{"formula": "Ga3BNAs3", "sg": "Amm2", "xc": "PET-OMAD-S (machine-learned potential)", "ΔHf [eV atom⁻¹]": -0.16}